DFT results

According to r2SCAN+D3(BJ), tantalum sulfide (TaS2) in R-3m (P = 2 GPa) has a change in volume of -3.923 %.
At the OFR2 level, bcc Fe in Im-3m ((110)-plane biaxial strain: +1%) shows a theoretical band gap of 0.00 eV. In the lab, unstrained Fe (Im-3m) shows a band gap of 0 eV (a metal, no gap).
According to SevenNet-0 (machine-learned potential), lithium barium ruthenium oxide (LiBa2RuO6) in Fm-3m has a shear modulus (Hill average) of 39.43 GPa, a Young's modulus (Hill average) of 102.6 GPa, a Poisson's ratio (Hill average) of 0.301, a longitudinal speed of sound in a polycrystal of 4.866 km/s, a transverse speed of sound in a polycrystal of 2.595 km/s and an elastic Debye temperature of 361.8 K.
According to DFT (PBEsol), PbCdSTe in R3m (P = 0.5 GPa) (remark: doubtful: the gap is so narrow that the bands may be crossed or inverted) has a theoretical smallest direct gap of 0.516 eV.
According to r2SCAN meta-GGA, strontium tungsten oxide (Sr3WO6) in C2/m ((010)-plane biaxial strain: +2%) has a volume of 15.3 Å³/atom.
According to HSE06 hybrid DFT, NiFe intermetallic in Pm-3m has a density of states within about 0.2 eV of the Fermi level of 0.702 states/eV per atom, a spin polarisation near the Fermi level of -65.23 % and a largest spin moment on one atom of 3.486 μB. When Fe0.5Ni0.5 (alloy, Fm-3m) is measured, the ordered moment is 2.54 μB (single crystal, for Fe, 300 K, disordered, neutron scattering).
At the r2SCAN meta-GGA level, GeZrO3 in R3m (remark: doubtful: two programs disagree under PBEsol) shows an electron effective mass of 1.12 m_e.
According to rev-vdW-DF2, NbW2S5Te in Cm (-0.5% biaxial strain in the (010) plane) has a volume of 19.5 Å³/atom.
At the r2SCAN-L level, Ta4Nb3W intermetallic in P4/mmm (ε_[100] = -0.8%, uniaxial) shows a density of states within about 0.2 eV of the Fermi level of 1.291 states/eV per atom.
At the DFT (PBEsol) level, ordered Al0.5In1.5Ge2O7 in R-3m shows a volume of 10.3 Å³/atom.
According to MN15-L, Co7In intermetallic in Fm-3m has a magnetic moment of 1.58 μB/atom.
According to DFT-LDA, Si3GeC4 in Amm2 (at 3 GPa) has a volume of 10.9 Å³/atom.